Computed values

formula, case, functional, remark, binding energy (positive if bound) relative to a free Br atom (charge 0 before and after) [eV], binding energy (positive if bound) relative to a free Br atom (Fermi level at the VBM of Si) [eV], binding energy (positive if bound) relative to a free Br atom (Fermi level at mid-gap of Si) [eV], binding energy (positive if bound) relative to a free Br atom (Fermi level at the CBM of Si) [eV]
SiO2 on a Si(001) substrate (model #3), "Si dangling bond (backed by three Si, a centre of the Pb family) with added Br near the interface, 0.9 Å into the Si from interface 1", DFT-r2SCAN, "one site in one model; the site was built around H, so may be tight; a lower structure may be missing; not checked against measurements", 3.32, 3.32, 3.32, 3.15